Computed values

- Na6SbBi (P-6m2), (11-20) facet, 13.6 Å thick film: HSE06+D3(BJ) electron affinity (EA) 3.33 eV